tetragonal (P42/nmc) phase of ZrO2 doped with Yb on 18.8% of cation sites, with 4.69% of the O sites vacant for charge compensation, zero external stress, random alloy modelled by one Zr26Yb6O61 SQS by HSE06 (remark: not checked against measurements; the tetragonal cell is distorted, and is tetragonal only on average; nearer to cubic than to tetragonal) → direction-averaged optical permittivity 4.51
Cl- and NH-capped β-Si3N4(0001) (6.0 and 6.0 sites/nm², respectively), reaction aniline → NHPh* + H* (by N-H scission, opening one of the surface's Si-N bonds), A = 1.50 nm², P = 10 Pa by transition-state theory on r2SCAN+rVV10 (remark: this method missed its lab check on sticking probabilities; a higher saddle may lie on the way; the product can fall back, so it assumes a further step that takes 1 s; with estimated vibrations) → log10 of the net rate per site in s⁻¹ at 150 °C, for this reaction in the absence of competing ones -30.2, log10 of the net rate per site in s⁻¹ at 250 °C, for this reaction in the absence of competing ones -24.9, log10 of the net rate per site in s⁻¹ at 350 °C, for this reaction in the absence of competing ones -22.9, log10 of the net rate per site in s⁻¹ at 450 °C, for this reaction in the absence of competing ones -21.7